DFT results

Task: estimate the BEEF-vdW result for the (010) face of ordered Ta₀.₆Nb₀.₄C (Immm) (8.9-Å-thick slab).
Answer: E_vac − EF 3.75 eV

Q: What does DFT-LDA give for the (101) surface of Ti5Se4 (I4/m) (6.5 Å film)?
A: The E_vac − EF is 3.47 eV.

Task: estimate the r2SCAN+SOC result for the (100) face of Ta₂InSe₂S₂ (Imm2) (8.5-Å-thick slab).
Answer: E_vac − EF 4.14 eV

Task: estimate the HSE03 result for the (10-10) face of La₃FeGa₃Ge₂ (P-62m) (18.5-Å-thick slab).
Answer: E_vac − EF 2.89 eV

Task: estimate the DFT (PBEsol) result for the (11-20) face of Mg₂Ti₄CN (P-3m1) (7.6-Å-thick slab).
Answer: E_vac − EF 3.40 eV

Task: estimate the r2SCAN meta-GGA result for the (100) surface of MnAg3Se4 (I-42m) (14.6 Å film).
Answer: E_vac − EF 5.75 eV

Task: estimate the r2SCAN meta-GGA result for the (100) face of YTaAl (P4/nmm) (8.1-Å-thick slab).
Answer: E_vac − EF 3.49 eV

Q: What does DFT (PBEsol) give for a (100) slab of LaCoNiAs₂ (roughly 8 angstroms thick)?
A: The E_vac − EF is 3.98 eV.

Task: estimate the DFT-LDA result for the (010) face of Ba₃MgGe₂ (Ibam) (7.7-Å-thick slab).
Answer: E_vac − EF 2.22 eV

Q: What does HSE06 hybrid DFT give for the (010) face of Pt₂NiCuAl₆ (Cm) (6.2-Å-thick slab)?
A: The E_vac − EF is 4.62 eV.

Task: estimate the HSE06 hybrid DFT result for the (100) face of ScNiAlN (P4/nmm) (5.0-Å-thick slab).
Answer: E_vac − EF 3.65 eV

Q: What does DFT (PBEsol) give for the (100) face of Ru₅Ir₄ (I4/mmm) (8.0-Å-thick slab)?
A: The E_vac − EF is 4.59 eV.

Q: What does r2SCAN meta-GGA give for the (001) surface of V2Al3 (P4132) (8.3 Å film)?
A: The E_vac − EF is 4.26 eV.

Task: estimate the r2SCAN+SOC result for the (11-20) face of Sc₂InSe (R-3m) (7.3-Å-thick slab).
Answer: E_vac − EF 3.33 eV

Task: estimate the DFT-LDA result for the (100) surface of YRhBi2 (P4/nmm) (6.8 Å film).
Answer: E_vac − EF 4.23 eV

Q: What does DFT (PBEsol) give for the (100) face of MgPdAu₆ (I4/mmm) (6.0-Å-thick slab)?
A: The E_vac − EF is 4.93 eV.

Task: estimate the optB88-vdW result for the (100) face of Nb₄Mo (I4/m) (10.9-Å-thick slab).
Answer: E_vac − EF 3.58 eV

Task: estimate the mBEEF result for the (10-10) face of LaAg₃Sb₂ (P-3m1) (12.0-Å-thick slab) (remark: doubtful).
Answer: E_vac − EF 4.27 eV

Task: estimate the r2SCAN meta-GGA result for the (110) surface of Ba2LuWO6 (Fm-3m) (5.9 Å film).
Answer: E_vac − EF 3.49 eV

Q: What does DFT (PBEsol) give for the (110) face of RuB (I4₁md) (4.0-Å-thick slab)?
A: The E_vac − EF is 5.01 eV.

Q: What does r2SCAN-L give for the (001) face of AuSn₄Sb (C2/c) (11.8-Å-thick slab)?
A: The E_vac − EF is 4.13 eV.

Q: What does HSE06 hybrid DFT give for the (110) face of TaNi₂Ga (Fm-3m) (8.4-Å-thick slab)?
A: The E_vac − EF is 4.55 eV.

Task: estimate the WC result for the (001) surface of TaNi (P4/nmm) (11.5 Å film).
Answer: E_vac − EF 3.80 eV

Q: What does HISS give for the (001) face of Ir₂Ni (Pnma) (15.8-Å-thick slab)?
A: The E_vac − EF is 5.17 eV.